First-principles data

Task: estimate the r2SCAN result for an ordered alloy with Be substituting for 1 of 8 In atoms in InP (space group F-43m, cubic) (cell formula In7BeP8, SG F-43m, charge 0, shear plane (111), shear direction [11-2], other σ_ij = 0).
Answer: distance between the Be-P neighbours that the load stretches most (at 17.5% shear strain) 2.311 Å, distance between the Be-P neighbours that the load stretches most (at 21% shear strain) 2.325 Å, distance between the Be-P neighbours that the load stretches most (at 24.5% shear strain) 2.341 Å, distance between the Be-P neighbours that the load stretches most (at 28% shear strain) 2.359 Å, distance between the Be-P neighbours that the load stretches most (at 31.5% shear strain) 2.380 Å and distance between the Be-P neighbours that the load stretches most (at 35% shear strain) 2.405 Å